Crystal & System & Method & Shortest bond length from Ce to the ligand's phosphoryl O [Å] & Longest bond length from Ce to the ligand's phosphoryl O [Å] & Shortest bond length from Ce to water [Å] & Longest bond length from Ce to water [Å] \\
\hline
aqueous [Ce(C2H7O7P2)(H2O)6]²⁺ ion & square antiprismatic, doublet, ligand bound by 2 phosphoryl O, protonated at alcohol O and phosphoryl O ×3; ligand, in any protonation state: 1-hydroxyethane-1,1-diphosphonate & B3LYP-D4/C-PCM with no outer waters & 2.450 & 2.501 & 2.556 & 2.601 \\